{"formula": "α-cristobalite SiO2(101) surface with 4.9 single silanols/nm²", "case": "etch step (*O)3Sn(OH) + HF(g) + H2O(g) → (*O)3SnF + H2O(g) + H2O(g) (HF replacing OH, with H2O as the proton's relay; Sn in place of the reacting Si atom), simulation cell of 1.63 nm²", "xc": "HSE06-D3(BJ)//r²SCAN+rVV10 with a CCSD(T) cluster correction", "remark": "r2SCAN+rVV10 missed its lab check on barriers; a barrierless path may exist; a higher saddle may lie on the way; a lower adsorbed state, with the proton already passed, may exist; the saddle covers only a later part of the step", "reaction barrier measured from the adsorbed initial state [eV]": 0.18, "overall barrier height (greatest energy of any state above any preceding one, desorption steps included) [eV]": 1.33}
{"formula": "H-terminated Si(111) (one H per surface Si atom)", "case": "etch step (*Si)SiBr3 + HCl(g) → *SiH + SiBr3Cl(g) (HCl breaking the last Si-Si back bond), simulation cell of 1.15 nm²", "xc": "RPBE//r²SCAN+rVV10", "remark": "r2SCAN+rVV10 missed its lab check on barriers", "reaction barrier measured from the adsorbed initial state [eV]": 2.28, "ΔE‡ measured from the separated reactants [eV]": 2.32, "reverse barrier from the adsorbed products [eV]": 3.24, "overall barrier height (greatest energy of any state above any preceding one, desorption steps included) [eV]": 2.32}
{"formula": "4H-SiC(000-1) with all other surface sites terminated by H", "case": "reaction H(g) + SiH3* → SiH2* + H2(g) (abstraction by a radical) at a surface C atom, H adsorbed on a neighboring C atom, simulation cell of 0.98 nm²", "xc": "HSE06-D3(BJ)//r²SCAN+rVV10 with a CCSD(T) cluster correction", "remark": "r2SCAN+rVV10 missed its lab check on barriers; the saddle may be that of another motion", "ΔE‡ relative to the adsorbed reactants [eV]": 0.03, "E(TS) − E(separated reactants) [eV]": -0.01, "reverse barrier from the adsorbed products [eV]": 0.66, "overall kinetic barrier (largest E_later − E_earlier over all pairs of states, counting desorption) [eV]": 0.06}
{"formula": "H-covered Si(001)-2×1", "case": "reaction Si3H8(g) + H* → SiH3* + Si2H6(g) (exchange with a surface group; the molecule's Si atom gives one of its own H atoms to the leaving group, and takes the surface's) at a surface Ge atom next to Ge, 2.36 nm² cell", "xc": "ωB97M-V//r²SCAN+rVV10 with a CCSD(T) cluster correction", "remark": "not checked against measurements", "activation energy with respect to the adsorbed reactant [eV]": 2.11, "apparent barrier referenced to separated reactants [eV]": 1.51, "reverse barrier from the adsorbed products [eV]": 2.26, "overall kinetic barrier for reaction and desorption (largest cumulative climb between any state and a later one) [eV]": 2.11}
{"formula": "amorphous Al2O3 with 7.2 OH per 100 Å² of surface", "case": "reaction OH* + PhCOOH → C7H5O2* + H2O (PhCOOH = benzoic acid), A = 1.11 nm² per cell", "xc": "rev-vdW-DF2//r²SCAN+rVV10", "remark": "r2SCAN+rVV10 missed its lab check on barriers; a lower path may exist; an unconfirmed saddle; includes a surface proton's move; one patch of a glass that a learned potential made; the slab has a lower form", "energy barrier with respect to the adsorbed state [eV]": 0.45}
{"formula": "bare Cu(111)", "case": "reaction Hhfac → C5HF6O2* + H* (by C-H scission; Hhfac = hexafluoroacetylacetone (enol)), 0.88 nm² cell", "xc": "rev-vdW-DF2//r²SCAN+rVV10", "remark": "r2SCAN+rVV10 missed its lab check on barriers", "energy barrier with respect to the adsorbed state [eV]": 1.31, "transition-state energy referenced to the reactants at infinite separation [eV]": 1.18}
{"formula": "clean Si(001)-2×1, strained by −3.0% in its plane", "case": "reaction Pb (adatom) + Si (top layer) → Pb (top layer) + Si (adatom) (an adatom's exchange into the top layer), 2.22 nm² cell", "xc": "HSE06-D3(BJ)//r²SCAN+rVV10", "remark": "not checked against measurements; a structure isn't fully relaxed", "E_act [eV]": 1.56, "activation energy for the back reaction [eV]": 1.10}
{"formula": "dimerized Ge(100)-(2×1), θ(H) = 1 ML, one H on every dimer atom", "case": "reaction Ge-H* + AlMe2(OiPr) → Ge-AlMe(OiPr)* + CH4 (ligand exchange on a hydrogen-ended surface), A = 1.28 nm² per surface cell", "xc": "HSE06-D3(BJ)//r²SCAN+rVV10", "remark": "not checked against measurements", "activation energy with respect to the adsorbed reactant [eV]": 1.00, "apparent barrier referenced to separated reactants [eV]": 0.25, "reverse barrier from the adsorbed products [eV]": 1.68, "overall kinetic barrier for reaction and desorption (largest cumulative climb between any state and a later one) [eV]": 1.00}
{"formula": "β-Si3N4(0001) with a mixed termination of 6.0 NH and 6.0 F per nm²", "case": "etch step (*N)2(*NH)SiF + HCl(g) → (*N)2SiClF···*NH2 (HCl adding across the Si-N back bond (to *NH)), simulation cell of 1.50 nm²", "xc": "rev-vdW-DF2//r²SCAN+rVV10", "remark": "r2SCAN+rVV10 missed its lab check on barriers", "reaction barrier measured from the adsorbed initial state [eV]": 1.26, "ΔE‡ measured from the separated reactants [eV]": 1.03, "energy barrier for the reverse reaction [eV]": 0.27, "overall E_a (max. rise from any state to a later state) [eV]": 1.26}
{"formula": "Ru(0001), with a quarter layer of O in hcp hollows (2×2)", "case": "etch step HF(g) → F (on 1 Ru) + H (on 1 O) (HF splitting its H-F bond, starting over Ru and O), surface area of 1.01 nm² per cell", "xc": "RPBE//r²SCAN+rVV10", "remark": "not checked against measurements", "reaction barrier with respect to the adsorbed reactant [eV]": 0.30, "energy of the TS referenced to the separated reactants [eV]": 0.28, "energy barrier for the back reaction [eV]": 0.18}
{"formula": "amorphous Ta2O5 with 4.7 OH per 100 Å² of surface", "case": "reaction O-H* + Mo(PhEt)2 → O-Mo(PhEt)(PhEt·H)* (Mo(PhEt)2 = bis(ethylbenzene)molybdenum), A = 1.27 nm² per cell", "xc": "rev-vdW-DF2//r²SCAN+rVV10", "remark": "r2SCAN+rVV10 missed its lab check on barriers; a lower path may exist; crowded by its periodic images; one patch of a glass that a learned potential made; the slab has a lower form", "energy barrier with respect to the adsorbed state [eV]": 1.19, "transition-state energy referenced to the reactants at infinite separation [eV]": 0.01}
{"formula": "hydroxylated m-ZrO2(-111) slab carrying 4.5 bridging OH per nm²", "case": "reaction C4H10O3P* + H2 → BuPO3H2 + H* at a full inhibitor layer of butylphosphonic acid (bound by BuPO3H2 + OH* → PC4H10O3* + H2O; 4.5 per nm²), A = 1.33 nm² per cell", "xc": "rev-vdW-DF2//r²SCAN+rVV10", "remark": "r2SCAN+rVV10 missed its lab check on layers' densities and losses; an unconfirmed saddle; the reference surface relaxed to a lower form; the saddle may be that of another motion", "energy barrier with respect to the adsorbed state [eV]": 2.67, "transition-state energy referenced to the reactants at infinite separation [eV]": 2.60}
{"formula": "OH-covered Cu2O(100) (5.6 bridging OH per nm²), a model for native Cu oxide", "case": "reaction WF6 → WF5* + F* (with one of the surface's OH pulled off it and onto the W in the product's settled form, so that the unit has no bond to the surface), A = 1.43 nm² per cell", "xc": "optB88-vdW//r²SCAN+rVV10", "remark": "r2SCAN+rVV10 missed its lab check on barriers; a lower path may exist", "energy barrier with respect to the adsorbed state [eV]": 0.75, "transition-state energy referenced to the reactants at infinite separation [eV]": 0.12}
{"formula": "α-AlF3(01-12) at its fivefold site", "case": "ligand transfer F* + GeCl4 → Cl* + GeFCl3, which hands Cl to a top Al atom (originally bonded to 5 F), 1.92 nm² cell", "xc": "rev-vdW-DF2//r²SCAN+rVV10", "remark": "r2SCAN+rVV10 missed its lab check on barriers; a lower path may exist", "reaction barrier with respect to the adsorbed reactant [eV]": 0.48, "energy of the TS referenced to the separated reactants [eV]": -0.06, "reverse barrier from the adsorbed products [eV]": 0.04}
{"formula": "bare TiN(100) surface", "case": "reaction Ru(C6H6)(chd) → Ru(chd)* + C6H6* (Ru(C6H6)(chd) = (benzene)(1,3-cyclohexadiene)ruthenium) at a full inhibitor layer of acetylacetone (enol) (bound by Hacac → C5H7O2* + ½ H2; 3.4 per nm²), less one molecule per cell,, A = 1.78 nm² per cell", "xc": "rev-vdW-DF2//r²SCAN+rVV10", "remark": "not checked against measurements; from a constrained structure, not a true saddle; its electronic state is in doubt", "energy barrier with respect to the adsorbed state [eV]": 1.71}